Calculated properties

We ran PET-MAD-S 1.6 (machine-learned potential) on K2CaNI (space group P4/mmm) and found that its V/N is 30.2 Å^3/atom.

We ran PW91 on a nanosheet of diantimony trisulfide and found that its lowest Γ-point phonon frequency excluding acoustic modes (imaginary reported as negative) is 49.73 1/cm.

When Ge4OS3 (space group Pm) ([010] axis strained uniaxially by -0.8%) is calculated with rev-vdW-DF2, the V/N is 19.8 Å^3/atom.

We ran LDA on ZrVS4 (space group P-6m2) (remark: doubtful) and found that its DOS within ~0.2 eV of EF is 0.509 states/eV per atom and its spin polarization near the Fermi level is -35.33 %.